DFT results

formula & case & method & remark & mean length of the B-W bonds to the surface [Å] & mean length of the O-W bonds to the surface [Å] & mean length of the C-W bonds to the surface [Å] & mean Bader charge of a molecule's largest adsorbed fragment [e] & change in the cell's dipole moment from the uninhibited surface (positive if its positive end points outward) [e Å] \\
\hline
W (110), bare & full inhibitor layer of pinacolborane (bound by HBpin → BC6H12O2* + ½ H2), 1.48 nm² cell, 2.7 molecules per nm² & r2SCAN+rVV10 & this form may be reached only by further steps & 2.34 & 2.27 & 2.39 & -1.29 & 2.02 \\